Nb4MoSi3 (niobium molybdenum silicide) (C2/c, no. 15), neutral V_Mo center, 32-atom supercell by DFT-HSE06 => DOS near E_F (about ±0.4 eV) 0.468 states/eV per atom
NbRhAs2 (niobium rhodium arsenide) (Pnma, no. 62), Ni_Rh center, 1-in-8 replacement by DFT-HSE06 => DOS near E_F (about ±0.4 eV) 0.322 states/eV per atom
CoCrFeO4 (cobalt chromium iron oxide) (Imma, no. 74), neutral O_i center, 28-atom supercell by DFT-PBEsol (remark: not the ground state) => DOS near E_F (about ±0.4 eV) 0.547 states/eV per atom, spin polarisation of the electronic states near the Fermi level -50.87 %, net μ_spin per cell 28 μB, maximum atom-resolved spin moment 3.312 μB
SnSi5 (tin silicide) (Cmc21, no. 36), neutral V_Si center (site 3 of 5), 36-atom supercell by OFR2 (remark: doubtful: a label or description may not fit the structure that was computed) => DOS near E_F (about ±0.4 eV) 0.198 states/eV per atom